Calculated properties

## cubic ZrW₂ (100)/tetragonal TaAs (001)
r²SCAN+rVV10 results
work of separation per unit area: 3.28 J/m²
contact potential difference: -0.20 eV

## cubic C (110)/InSe (0001) (P-6m2)
r²SCAN+rVV10 results
work of separation per unit area: 0.33 J/m²
interfacial dipole energy: -0.05 eV